{"compound": "Y3AlSe2", "system": "(001) slab, ~13 Å thick, indexed on the ordered crystal's axes, outermost Y replaced by La", "method": "HSE12s", "remark": "doubtful", "workfunction [eV]": 2.4}
{"compound": "BiInNi2O6", "space_group": "R3, rhombohedral", "method": "PBEsol+DMFT", "largest persistent d-electron local moment in the paramagnet [μ_B]": 1.193, "largest instantaneous d-shell magnetic moment [μ_B]": 1.561}